Computed values

## fcc Cu Σ5 (001) twist grain boundary containing Zr, most stable site, one solute atom per 0.64 nm²
r²SCAN results
shortest Zr-Cu distance from the solute: 2.70 Å
Bader charge of the Zr solute: 1.58 e
Voronoi volume of the Zr solute: 14.5 Å³